{"compound": "gaseous CoCp(thf)", "system": "name: (cyclopentadienyl)(tetrahydrofuran)cobalt", "method": "ωB97M-V//ωB97X-D3(BJ)", "change in cation energy upon geometry optimization from the neutral structure [eV]": -0.13}